Computed values

[DFT (r2SCAN)] hexagonal SrAgBi [P63mc, no. 186]: ρ_calc = 7.436 g/cc, avg. NN distance rNN = 3.053 Å, lattice parameter a = 4.904 Å, unit-cell parameter c = 8.675 Å, average distance from the Sr site to its 14 nearest neighbors = 3.678 Å
[DFT (r2SCAN)] monoclinic PbMg3Zn2Se6 [Cm, no. 8]: ρ_calc = 4.919 g/cc, avg. NN distance rNN = 2.533 Å, lattice parameter a = 14.76 Å, lattice parameter b = 4.167 Å, unit-cell parameter c = 10.83 Å, β (conventional cell) = 116.3 °
[DFT (r2SCAN)] tetragonal Sr2AgO4 [I4/mmm, no. 139]: ρ_calc = 5.689 g/cc, avg. NN distance rNN = 2.136 Å, lattice parameter a = 4.047 Å, unit-cell parameter c = 12.37 Å, average distance from the Ag site to its 6 nearest neighbors = 2.025 Å
[DFT (r2SCAN)] tetragonal BaScAu2 [P4/mmm, no. 123]: ρ_calc = 9.768 g/cc, avg. NN distance rNN = 3.051 Å, lattice parameter a = 3.549 Å, unit-cell parameter c = 7.775 Å, average distance from the Sc site to its 8 nearest neighbors = 2.903 Å
[r2SCAN+D3(BJ)] Au4Se4BrCl3 [P1]: ρ_calc = 6.700 g/cc, avg. NN distance rNN = 2.367 Å, lattice parameter a = 6.029 Å, lattice parameter b = 7.249 Å, unit-cell parameter c = 7.779 Å, avg. NN distance (Cl) = 2.314 Å
[DFT (r2SCAN)] orthorhombic GeAl2O4 [Ama2, no. 40]: ρ_calc = 3.289 g/cc, avg. NN distance rNN = 1.767 Å, lattice parameter a = 8.102 Å, lattice parameter b = 9.572 Å, unit-cell parameter c = 4.963 Å, average distance from Al to its 4 nearest neighbors = 1.763 Å
[DFT (r2SCAN)] orthorhombic IrPt3 [Pmmm, no. 47]: ρ_calc = 21.50 g/cc, avg. NN distance rNN = 2.732 Å, lattice parameter a = 2.784 Å, lattice parameter b = 3.891 Å, unit-cell parameter c = 5.544 Å, average distance from the Pt site to its 12 nearest neighbors = 2.773 Å
[DFT (PBEsol)] hexagonal Mo2Ir [P-6m2, no. 187]: ρ_calc = 14.28 g/cc, avg. NN distance rNN = 2.727 Å, lattice parameter a = 2.748 Å, unit-cell parameter c = 13.67 Å, average distance from the Mo site to its 12 nearest neighbors = 2.775 Å
[DFT (r2SCAN)] trigonal CdHg2STe2 [P3m1, no. 156]: ρ_calc = 6.929 g/cc, avg. NN distance rNN = 2.705 Å, lattice parameter a = 4.487 Å, unit-cell parameter c = 11.01 Å, average distance from the Cd site to its 4 nearest neighbors = 2.711 Å
[DFT (r2SCAN)] trigonal LiCu3SSe [P3m1, no. 156]: ρ_calc = 4.156 g/cc, avg. NN distance rNN = 2.340 Å, lattice parameter a = 4.973 Å, unit-cell parameter c = 5.757 Å, average distance from the Li site to its 6 nearest neighbors = 3.100 Å
[DFT (r2SCAN)] tetragonal KCu2As2 [I4/mmm, no. 139]: ρ_calc = 5.616 g/cc, avg. NN distance rNN = 2.643 Å, lattice parameter a = 4.271 Å, unit-cell parameter c = 10.24 Å, average distance from the Cu site to its 4 nearest neighbors = 2.482 Å
[DFT (r2SCAN)] Rh3PtAl4 [P4/mmm]: ρ_calc = 9.397 g/cc, avg. NN distance rNN = 2.588 Å, lattice parameter a = 3.033 Å, unit-cell parameter c = 11.75 Å, average distance from the Pt site to its 8 nearest neighbors = 2.626 Å